Calculated properties

SrFe2P2 [I4/mmm] by r2SCAN+rVV10 → ΔEf -0.80 eV per atom
YbGa2Al2 [I4/mmm] by DFT-r2SCAN → ΔEf -0.43 eV per atom
AgBiTe2 [Fdd2] by r2SCAN+D4 → ΔEf -0.13 eV per atom
NaZn4SnAs2 [P-6m2] by DFT-r2SCAN → ΔEf -0.24 eV per atom
NbWO2Cl6 [Imm2] by r2SCAN+rVV10 → ΔEf -1.71 eV per atom
KCaF3 [Pnma] by vdW-DF3-opt2 → ΔEf -3.63 eV per atom
CsPbSn4 [P6/mmm] by r2SCAN+rVV10 → ΔEf -0.12 eV per atom
ScOCl [P4/nmm] by r2SCAN+D4 → ΔEf -3.25 eV per atom [measured: ScOCl (Pmmn): formation enthalpy -957.3 kJ/mol (298 K)]
MgCuIn [Pnma] by DFT (LDA) → ΔEf -0.11 eV per atom
Li3CoF5 [P-1] by r2SCAN+U → ΔEf -2.87 eV per atom
CsZr(OH)5 [Cm] by DFT-r2SCAN → ΔEf -1.81 eV per atom
LiCN [Pnma] by DFT-r2SCAN → ΔEf -0.33 eV per atom [measured: formation enthalpy -121 kJ/mol]
LiMgGa [P-62m] by DFT-PBE → ΔEf -0.23 eV per atom
Li2IBr [I-42d] by DFT-r2SCAN → ΔEf -1.56 eV per atom
Pd2SbI2 [R3m] by DFT-PBE → ΔEf -0.34 eV per atom
CsPbBiS3 [P3m1] by r2SCAN+rVV10 → ΔEf -0.84 eV per atom
Ba2CoWO6 [Fm-3m] by r2SCAN+U → ΔEf -2.63 eV per atom
ZnAl [P63/mmc] by DFT-PBEsol → ΔEf 0.02 eV per atom
Be4SbI5 [Pmm2] by r2SCAN+rVV10 → ΔEf -0.40 eV per atom
Ra3Sn2Te2 [R-3m] by vdW-DF3-opt2 → ΔEf -1.20 eV per atom
Sc2PCl2 [P-3m1] by rev-vdW-DF2 → ΔEf -2.01 eV per atom
BaNH [I4mm] by r2SCAN+rVV10 → ΔEf -0.79 eV per atom [measured: BaNH (Fm-3m): formation enthalpy -53.8 kcal/mol (298 K)]
LuPt [Pnma] by DFT-r2SCAN → ΔEf -1.38 eV per atom [measured: formation enthalpy -236.8 kJ/mol (298 K, high temperature calorimetry)]
BaTlH3 [Pm-3m] by r2SCAN+rVV10 → ΔEf -0.03 eV per atom
RbBaIrH6 [F-43m] by DFT-r2SCAN → ΔEf -0.62 eV per atom
Sc3Ta2N6 [C2/m] by DFT-PBEsol → ΔEf -1.65 eV per atom
CaRh2P2 [I4/mmm] by DFT-r2SCAN → ΔEf -1.07 eV per atom
CsC2O2 [C2/m] by DFT-r2SCAN → ΔEf -1.11 eV per atom
AcAsS [P21/m] by r2SCAN+D4 → ΔEf -1.92 eV per atom
Ge2SeS [Pmc21] by DFT-HSE06 → ΔEf -0.22 eV per atom
NiAs-type PdTe by r2SCAN+rVV10 → ΔEf -0.36 eV per atom [measured: formation enthalpy -37.7 kJ/mol (kotulskite, 298.15 K)]
Sb4S5I2 [C2] by r2SCAN+rVV10 → ΔEf -0.31 eV per atom